Calculated properties

| compound | space group | case | functional | remark | result | experiment |
|---|---|---|---|---|---|---|
| YScInN3 | Cm | - | DFT-r2SCAN | - | V/N 13.0 Å³/atom | - |
| 4H-silicon carbide | P6_3mc | at 12 GPa | DFT-PBEsol | - | volume change -4.804 % | - |
| Ta3Mn3Sb2 | Pmm2 | - | WC | - | electronic density of states near the Fermi level (within about 0.2 eV) 0.651 states/eV per atom; spin polarisation near the Fermi level 30.79 %; maximum spin magnetic moment on a single atom 2.518 Bohr magnetons | - |
| Sn2SSe | R-3m | - | DFT (LDA) | - | ΔE_f -0.43 eV per atom | - |
| TaVN2 | Cm | - | r2SCAN+rVV10 | doubtful: it includes the strain energy of another functional's geometry | ΔE_f -0.99 eV per atom | - |
| Ta3Nb4N7 | C2/m | - | DFT-PBEsol | - | ΔE_f -1.17 eV per atom | - |
| zinc-blende GaAs | F-43m | - | DFT-HSE06 | - | calculated E_g 1.02 eV | band gap 1.35 eV (ZnS type, 298 K) |
| Ti4SeS7 | - | 2D sheet | DFT-PBEsol | - | work function φ 5.67 eV | - |